r2SCAN+rVV10 predicts that a 6-atom In cluster on Si(111), with one CH3 on each top Si atom (lowest heaped or upright form) has a minimum In–In distance within the cluster of 2.87 Å, a d$_{min}$ to surface H of 3.25 Å, a sum of the Bader charges of the cluster atoms of 0.09 e, a net Hirshfeld spin moment of the cluster of 2.0 μB and an adhesion energy of the cluster to the support, without cluster relaxation energy (positive = attractive) of 0.56 eV.